Task: estimate the RPBE on r²SCAN geometries result for silicon substituting for molybdenum (SiMo) in Mo₂C (No. 60) (chemical potentials bounded by the elemental phases or spontaneous vacancy formation, competing compounds not considered) (remark: not checked against measurements).
Answer: dissolution energy of Si from bulk Si (Mo-rich) 1.93 eV and dissolution energy of Si from bulk Si (C-rich) 1.65 eV

Task: estimate the r²SCAN result for the oxygen interstitial (Oᵢ) in NiSi (No. 62) (most favorable position, O surrounded by 1 Si and 3 Ni atoms, with respect to O in gaseous O₂) (remark: not checked against measurements).
Answer: heat of solution without zero-point correction 0.00 eV and zero-point-corrected energy of solution ΔE_sol 0.04 eV

Q: What does PBEsol on r²SCAN geometries give for interstitial Ge in amorphous Ta₂O₅ (charge q = +2, E_F − E_VBM = E_g/2, mean of the per-cell minimum-energy sites) (remark: not checked against measurements; a learned potential made the glass)?
A: The solution energy relative to bulk Ge is -0.80 eV and the dissolution energy with respect to a free Ge atom is -4.95 eV.

Task: estimate the DD-PBE0 on r²SCAN geometries result for an additional Ni atom dissolved in a-SiC:H (42% H) (charge q = +2, E_F − E_VBM = E_g/2, mean of the per-cell minimum-energy sites) (remark: not checked against measurements; the glass is a bond-switching model).
Answer: dissolution energy with respect to a free Ni atom 0.27 eV

Q: What does PBEsol on r²SCAN geometries give for tin substituting for silicon (SnSi) in TiSi (No. 62) (chemical potentials bounded by the elemental phases or spontaneous vacancy formation, competing compounds not considered) (remark: not checked against measurements)?
A: The dissolution energy of Sn from bulk Sn (Ti-rich) is 0.29 eV and the dissolution energy of Sn from bulk Sn (Si-rich) is 2.00 eV.

Task: estimate the RPBE on r²SCAN geometries result for Ca on Os's site in OsAl (Pm-3m) (rich limits set by the pure elements or spontaneous vacancies, ignoring other compounds) (remark: not checked against measurements).
Answer: dissolution energy of Ca from bulk Ca (Os-rich) 2.31 eV and dissolution energy of Ca from bulk Ca (Al-rich) 1.58 eV

Task: estimate the PBEsol on r²SCAN geometries result for an extra Ir atom in amorphous Sc2O3 (charge -1, Fermi level at mid-gap, mean over cells' lowest sites) (remark: not checked against measurements; a learned potential made the glass).
Answer: solution energy relative to bulk Ir 3.76 eV and dissolution energy with respect to a free Ir atom -4.62 eV

Task: estimate the RPBE on r²SCAN geometries result for antimony substituting for zirconium (SbZr) in ZrB₂ (No. 191) (chemical potentials bounded by the elemental phases or spontaneous vacancy formation, competing compounds not considered) (remark: not checked against measurements; may not be converged with the cell's size).
Answer: dissolution energy of Sb from bulk Sb (Zr-rich) 7.25 eV and dissolution energy of Sb from bulk Sb (B-rich) 4.26 eV

Q: What does PBEsol on r²SCAN geometries give for a single W impurity atom in a borosilicate glass of composition four B to 15 Si (charge q = +2, E_F − E_VBM = E_g/2, mean of the per-cell minimum-energy sites) (remark: not checked against measurements; the glass is a bond-switching model)?
A: The solution energy relative to bulk W is 8.14 eV and the dissolution energy with respect to a free W atom is -1.01 eV.

Task: estimate the PBEsol on rescaled r²SCAN geometries result for the sulfur interstitial (Sᵢ) in Ni₂Al₃ (No. 164) (most stable site, S replaces Ni and kicks it off its lattice site, S bonded to 7 Al, displaced Ni off-lattice, S from H₂S releasing H₂) (remark: not checked against measurements; the lowest interstitial has a host atom off its site, which may take a high barrier to reach; in the undisturbed crystal it would dissolve less, bind to vacancies more strongly and perhaps move faster).
Answer: heat of solution without zero-point correction 1.25 eV and ZPE-corrected solution energy (ZPE from r2SCAN) 1.16 eV

Task: estimate the PBEsol on r²SCAN geometries result for niobium substituting for aluminum (NbAl) in PtAl₂ (No. 225) (remark: not checked against measurements).
Answer: heat of solution of niobium (references: bulk Nb and bulk Al) 1.51 eV

Task: estimate the r²SCAN+rVV10 on rescaled r²SCAN geometries result for carbon trapped by the tantalum vacancy in Ta₅N₆ (No. 193) (the lowest of the inequivalent Ta sites, C next to 1 N, host N/Ta displaced off the lattice sites, including the vacancy's formation, C taken from diamond, removed Ta referred to the pure element) (remark: not checked against measurements; the real crystal is probably full of vacancies, unlike this ideal one; a site further from the vacancy may bind it more).
Answer: heat of solution without zero-point correction 4.05 eV

Task: estimate the r²SCAN+rVV10 on r²SCAN geometries result for an extra Fe atom in organosilicate glass (SiCOH) with one methyl group to each Si (charge q = +2, E_F − E_VBM = E_g/2, mean of the per-cell minimum-energy sites) (remark: not checked against measurements; the glass is a bond-switching model).
Answer: solution energy relative to bulk Fe 4.27 eV and dissolution energy with respect to a free Fe atom -0.62 eV

Task: estimate the r²SCAN result for H trapped at a vacancy of B in NbB2 (P6/mmm) (H next to 1 B, including the vacancy's formation, H taken from H2 gas, removed B referred to the pure element) (remark: not checked against measurements; the real crystal is probably full of vacancies, unlike this ideal one).
Answer: heat of solution without zero-point correction 0.99 eV and zero-point-corrected energy of solution ΔE_sol 1.07 eV

Q: What does optB86b-vdW on r²SCAN geometries give for the rhodium interstitial (Rhᵢ) in W₂C (No. 162) (remark: not checked against measurements)?
A: The solution energy of Rh relative to bulk Rh is 3.83 eV.

Task: estimate the optB86b-vdW on r²SCAN geometries result for Sn on Ta's site in Ta2C (P-3m1) (remark: not checked against measurements).
Answer: heat of solution of tin (references: bulk Sn and bulk Ta) 3.31 eV

Task: estimate the HSE06 on r²SCAN geometries result for an extra Ir atom in organosilicate glass (SiCOH) with one methyl group to three Si (charge q = +2, E_F − E_VBM = E_g/2, mean of the per-cell minimum-energy sites) (remark: not checked against measurements; the glass is a bond-switching model).
Answer: dissolution energy with respect to a free Ir atom 0.85 eV

Q: What does HSE06 on r²SCAN geometries give for interstitial Mo in amorphous MgAl₂O₄ (charge q = +1, E_F − E_VBM = E_g/2, mean of the per-cell minimum-energy sites) (remark: not checked against measurements; a learned potential made the glass)?
A: The dissolution energy with respect to a free Mo atom is -1.75 eV.

Q: What does r²SCAN give for Na on Zr's site in Zr (P63/mmc) (remark: not checked against measurements)?
A: The solution energy of Na relative to bulk Na is 1.68 eV.

Q: What does r²SCAN give for Y on Ru's site in RuAl (Pm-3m) (rich limits set by the pure elements or spontaneous vacancies, ignoring other compounds) (remark: not checked against measurements)?
A: The dissolution energy of Y from bulk Y (Ru-rich) is 1.52 eV and the dissolution energy of Y from bulk Y (Al-rich) is 0.10 eV.

Task: estimate the PBEsol on r²SCAN geometries result for platinum substituting for carbon (PtC) in Ta₂AlC (No. 194) (remark: not checked against measurements).
Answer: Pt impurity formation energy, referenced to bulk Pt and diamond 6.87 eV

Task: estimate the PBEsol on r²SCAN geometries result for Hf on W's site in WSi2 (I4/mmm) (rich limits set by the pure elements or spontaneous vacancies, ignoring other compounds) (remark: not checked against measurements; may not be converged with the cell's size).
Answer: dissolution energy of Hf from bulk Hf (W-rich) 0.34 eV and dissolution energy of Hf from bulk Hf (Si-rich) -1.00 eV

Q: What does optB86b-vdW on r²SCAN geometries give for manganese substituting for aluminum (MnAl) in Ru₂Al₃ (No. 139) (lowest-energy inequivalent site) (remark: not checked against measurements)?
A: The heat of solution of manganese (references: bulk Mn and bulk Al) is 1.22 eV.

Q: What does PBEsol on rescaled r²SCAN geometries give for oxygen trapped by the niobium vacancy in NbC (No. 225) (5-fold Nb-coordinated O, matrix C moved away from the lattice positions, vacancy E_f included, relative to O in O₂(g) and removed Nb in its elemental phase) (remark: not checked against measurements; the defect's cell may have distorted, which slightly raises its energy)?
A: The heat of solution without zero-point correction is 2.37 eV and the ZPE-corrected solution energy (ZPE from r2SCAN) is 2.38 eV.